Calculated properties

Q: What does DFT (r2SCAN) give for Pd3Ag5 [R-3m]?
A: The density ρ is 10.97 g/cm3, the E_hull (compound itself excluded from the hull) is 5 meV atom⁻¹, the cohesion energy is 3.40 eV per atom and the N(E_F) is 0.33 per eV per atom.

Q: What does r2SCAN+rVV10 give for Li2Sn2S3 [C2/m]?
A: The density ρ is 3.86 g/cm3, the E_hull (compound itself excluded from the hull) is 44 meV atom⁻¹ and the cohesion energy is 3.66 eV per atom.

Task: estimate the DFT (r2SCAN) result for rock salt TiB.
Answer: density ρ 4.20 g/cm3, cohesion energy 5.81 eV per atom and N(E_F) 0.565 per eV per atom
Experiment gives TiB (Pnma) a density of 4.52 g/cm³ and a cohesive energy of 279 kcal/mol (298 K).

Q: What does DFT (r2SCAN) give for Ta2V3C4 [C2/m]?
A: The density ρ is 9.76 g/cm3, the E_hull (compound itself excluded from the hull) is 88 meV atom⁻¹, the cohesion energy is 7.30 eV per atom and the N(E_F) is 0.41 per eV per atom.

Q: What does r2SCAN+U give for orthorhombic YMnO3 [Pnma]?
A: The density ρ is 5.60 g/cm3 and the E_hull (compound itself excluded from the hull) is 7 meV atom⁻¹.
When YMnO3 (hexagonal, P63cm) is measured, the density is 5.14 g/cm³ (single crystal).

Task: estimate the r2SCAN+rVV10 result for cubic K2CsSb.
Answer: density ρ 3.54 g/cm3, E_hull (compound itself excluded from the hull) -33 meV atom⁻¹ and cohesion energy 1.95 eV per atom

Q: What does DFT (r2SCAN) give for Pd8MnTe2 [C2/m]?
A: The density ρ is 10.43 g/cm3, the E_hull (compound itself excluded from the hull) is 21 meV atom⁻¹, the cohesion energy is 4.01 eV per atom and the N(E_F) is 0.39 per eV per atom.

Task: estimate the r2SCAN+rVV10 result for LaSiTe3 [P21/c].
Answer: density ρ 5.69 g/cm3, E_hull (compound itself excluded from the hull) 1 meV atom⁻¹ and cohesion energy 4.33 eV per atom

Q: What does DFT (r2SCAN) give for ordered Mg0.8Hg0.2S [I4/m]?
A: The density ρ is 4.12 g/cm3, the E_hull (compound itself excluded from the hull) is 70 meV atom⁻¹ and the cohesion energy is 3.53 eV per atom.

Q: What does DFT (r2SCAN) give for In3AlP4 [P-43m]?
A: The density ρ is 4.23 g/cm3, the E_hull (compound itself excluded from the hull) is 9 meV atom⁻¹ and the cohesion energy is 3.50 eV per atom.

Q: What does DFT (r2SCAN) give for TiYO3F [C2/m]?
A: The density ρ is 4.16 g/cm3, the E_hull (compound itself excluded from the hull) is 38 meV atom⁻¹ and the cohesion energy is 6.78 eV per atom.

Task: estimate the DFT (r2SCAN) result for BaNi2Si [Pmmn].
Answer: density ρ 5.94 g/cm3, E_hull (compound itself excluded from the hull) -45 meV atom⁻¹, cohesion energy 4.46 eV per atom and N(E_F) 0.41 per eV per atom

Task: estimate the r2SCAN+rVV10 result for GdH2Cl [R-3m].
Answer: density ρ 5.45 g/cm3, E_hull (compound itself excluded from the hull) -21 meV atom⁻¹ and cohesion energy 3.98 eV per atom

Task: estimate the DFT (r2SCAN) result for Hf6CdN4 [Cmcm].
Answer: density ρ 13.21 g/cm3, E_hull (compound itself excluded from the hull) 109 meV atom⁻¹, cohesion energy 6.66 eV per atom and N(E_F) 0.31 per eV per atom

Task: estimate the PBE0 result for Sc15NiMg8O32 [C2/m].
Answer: density ρ 3.62 g/cm3 and E_hull (compound itself excluded from the hull) 50 meV atom⁻¹

Task: estimate the DFT (r2SCAN) result for Cr4SiS8 [F-43m].
Answer: density ρ 3.41 g/cm3, E_hull (compound itself excluded from the hull) 47 meV atom⁻¹ and cohesion energy 4.18 eV per atom